crystal  space group  case  theory  result
YNbO4  P2/c  (001) surface, 10.5 Å film  DFT (PBE)  electron affinity 3.49 eV
GeSi₄C  #44  neutral C vacancy, 30-atom cell  GFN1-xTB (tight binding)  density of states within about 0.4 eV of the Fermi level 0.217 states/eV per atom